Computed values

- polar orthorhombic HfO2 (Pca21, #29), Ti atom occupying a Hf lattice site, charge +1, spin 1/2, about C1 symmetry, nucleus: Ti with 7 O at 1.89 to 2.26 Å, part of the defect, 2.14 Å from the atom with the most spin: hybrid DFT (HSE06) (remark: a lower, rearranged state exists; the electron may be partly the host's own) atomic spin population (Voronoi partitioning) -0.040 electrons, PAW-sphere s spin population of the atom -0.002 electrons, PAW-sphere p spin population of the atom -0.003 electrons, d contribution to the site's PAW-sphere spin magnetisation -0.038 electrons
- amorphous oxide with a metal composition of In:Ga:Zn = 1:4:1, O atom (bonded to 1 In and 2 Ga; 3.05 Å from the defect) at interstitial H (charge -1; as H on metal; nearest metals In at 1.8 Å, In at 3.0 Å, Ga at 3.1 Å, Ga at 3.2 Å and Ga at 3.2 Å): LAK on r2SCAN geometries (remark: such values missed their lab check; a learned potential made the glass; usually not the lowest form at this charge; includes a lasting rearrangement of the glass) C_Q(¹⁷O) 3.69 MHz
- SiO2(101) (α-cristobalite, 4.9 single silanols/nm²), band of the bend of OH bonded to Ga and Si (one mode per cell) at the reacting site after the step Ga-O-H* + HfCl4 → Ga-O-HfCl3* + HCl (earlier: GaMe3 binds at O-H and loses Me as CH4, then H2O replaces the grafted group's Me with OH, releasing CH4 (twice)), slab model with a cell area of 1.6 nm²: DFT-PBEsol (remark: not checked against measurements; another conformer than in r2SCAN+rVV10; the product may have lower forms; rough, from few k-points) in-plane infrared intensity Ix + Iy per cell 180 km/mol
- clean Si(001)-2×1, band of the bend of H bonded to Si and Sn (the higher in wavenumber of 2 such; one mode per cell) at the reacting site after the step SnH4(g) → SnH3* + H* (at neighbouring atoms of two dimers in one row (bare Si and bare Ge)), 2.4 nm² cell: r2SCAN+rVV10 (remark: the product may have lower forms) harmonic wavenumber 664 cm^-1, harmonic frequency ω of the deuterated analog (D for H) 470 cm^-1